crystal	space group	case	theory	remark	result
ligand-loss step in which adsorbed Cu(CH3CH(CH3)NC(CH2)NCH(CH3)CH3) sheds its CH3CH(CH3)NC(CH2)NCH(CH3)CH3 ligand, which stays adsorbed, leaving Cu*, on η2-CuAl(001) terminated by both Al and Cu (axes b < c < a)	-	-	harmonic transition-state theory on r2SCAN+rVV10//rev-vdW-DF2	the same calculation in rev-vdW-DF2 missed its lab check on barriers	log10 of the forward rate constant in s⁻¹ at 200 °C 1.9; log10 of the forward rate constant in s⁻¹ at 300 °C 3.9; log10 of the forward rate constant in s⁻¹ at 400 °C 5.3; log10 of the reverse rate constant in s⁻¹ at 300 °C, per site at unit coverages 5.2
monoclinic ZrO2	P21/c	C on O's site next to Ge on Zr's site, charge +2, at a 3-fold site of O, C1 symmetry, local vibrational mode: the highest of 2, mainly a stretch of O-C	r2SCAN meta-GGA	its lab check passed, but had no case like this	harmonic isotope shift ν(¹³C) − ν(¹²C) for substitution of the defect C atom -36.9 cm-1; harmonic isotopic shift on replacing ¹⁶O with ¹⁸O at a site 1.27 Å from the defect's C -20.9 cm-1